Simulation summary

| compound | symmetry | system | theory | remark | result |
|---|---|---|---|---|---|
| orthorhombic tridymite (SiO2) | C2221 | +4.5% uniaxial strain along [010], other dimensions held | DFT-PBEsol | - | mean distance to the nearest neighbour 1.616 Å; shortest distance from Si to its first shell of neighbours 1.613 Å; longest distance from Si to its first shell of neighbours 1.622 Å |
| GaSc₆Te₂ | P-62m | - | SevenNet-l3i5 (machine-learned potential) | - | bulk modulus 72 GPa |
| La2GaAl2As | Imm2 | +0.8% biaxial strain in the (001) plane | DFT-PBEsol | doubtful | density of states within about 0.2 eV of the Fermi level 0.243 states/eV per atom |
| PdGeO₂ | R-3m | - | DFT-PBEsol | - | lattice constant a 2.979 Å; lattice constant c 18.79 Å; density 7.281 g/cm³; mean distance to the nearest neighbour 2.028 Å; shortest distance from Ge to its first shell of neighbours 2.002 Å; longest distance from Ge to its first shell of neighbours 2.002 Å |
| SnSi₂ | Imm2 | shear strain of +2.25% between the [010] and [001] directions | rev-vdW-DF2 | doubtful: the k-points may have missed a band edge, or a crossing of bands | mean electron mass 0.20 m_e |
| anti-Ruddlesden-Popper Ca₄P₂O | - | - | r²SCAN+rVV10 | - | volume 21.4 Å³/atom |
| SiSn | F-43m | - | DFT (LDA) | - | calculated smallest direct gap 1.150 eV |
| Pd₅La | P6/mmm | fixed LaCo₅ cell | DFT-PBE | - | density of states within about 0.2 eV of the Fermi level 0.596 states/eV per atom |